Computed values

BiPuO4 (I4_1/amd) was studied in r2SCAN+U, where its interband contribution to ε2 at 0.5 eV equals 17, its interband contribution to ε2 at 0.75 eV equals 7.5, its interband contribution to ε2 at 1 eV equals 5.0, its interband contribution to ε2 at 1.25 eV equals 4.3, its interband contribution to ε2 at 1.5 eV equals 4.7 and its interband contribution to ε2 at 2 eV equals 2.1. BaZn5Ga7 (Imm2) was studied in DFT (r2SCAN), where its interband contribution to ε2 at 0.5 eV equals 201, its interband contribution to ε2 at 0.75 eV equals 113, its interband contribution to ε2 at 1 eV equals 77, its interband contribution to ε2 at 1.25 eV equals 64, its interband contribution to ε2 at 1.5 eV equals 54 and its interband contribution to ε2 at 2 eV equals 29. Within DFT (r2SCAN), Sc6Ge2BiTe3 (C2/m) is found to have an interband contribution to ε2 at 3 eV of 12 and an interband contribution to ε2 at 5 eV of 8.1. Within DFT (r2SCAN), CePd6Cd (P4/mmm) is found to have an interband contribution to ε2 at 3 eV of 20 and an interband contribution to ε2 at 5 eV of 7.4. Within DFT (r2SCAN), MgTa2Co2 (P4/mbm) is found to have an interband contribution to ε2 at 0.5 eV of 61, an interband contribution to ε2 at 0.75 eV of 40, an interband contribution to ε2 at 1 eV of 30, an interband contribution to ε2 at 1.25 eV of 26, an interband contribution to ε2 at 1.5 eV of 29 and an interband contribution to ε2 at 2 eV of 24. Within DFT (r2SCAN), Ag6InGa8 (R-3) is found to have an interband contribution to ε2 at 0.5 eV of 149, an interband contribution to ε2 at 0.75 eV of 100, an interband contribution to ε2 at 1 eV of 71, an interband contribution to ε2 at 1.25 eV of 52, an interband contribution to ε2 at 1.5 eV of 42 and an interband contribution to ε2 at 2 eV of 26. Zr2Cu2Ag (P4/mbm) was studied in DFT (r2SCAN), where its interband contribution to ε2 at 0.5 eV equals 69, its interband contribution to ε2 at 0.75 eV equals 29, its interband contribution to ε2 at 1 eV equals 24, its interband contribution to ε2 at 1.25 eV equals 19, its interband contribution to ε2 at 1.5 eV equals 20 and its interband contribution to ε2 at 2 eV equals 16. Ba2Pd4Sn3 (Cmce) was studied in DFT (r2SCAN), where its interband contribution to ε2 at 3 eV equals 9.1 and its interband contribution to ε2 at 5 eV equals 6.7. LuOsB2 (Pnma) was studied in DFT (r2SCAN), where its interband contribution to ε2 at 0.5 eV equals 52, its interband contribution to ε2 at 0.75 eV equals 29, its interband contribution to ε2 at 1 eV equals 17, its interband contribution to ε2 at 1.25 eV equals 14, its interband contribution to ε2 at 1.5 eV equals 21 and its interband contribution to ε2 at 2 eV equals 22. Ca2Rh2Ge (Fdd2) was studied in DFT (r2SCAN), where its interband contribution to ε2 at 3 eV equals 11 and its interband contribution to ε2 at 5 eV equals 5.8. ZrRuIn5 (P4/mmm) was studied in DFT (r2SCAN), where its interband contribution to ε2 at 3 eV equals 18 and its interband contribution to ε2 at 5 eV equals 11. Within DFT (r2SCAN), Sc2Zr2CBi2 (I4/mmm) is found to have an interband contribution to ε2 at 0.5 eV of 41, an interband contribution to ε2 at 0.75 eV of 31, an interband contribution to ε2 at 1 eV of 32, an interband contribution to ε2 at 1.25 eV of 24, an interband contribution to ε2 at 1.5 eV of 10 and an interband contribution to ε2 at 2 eV of 12.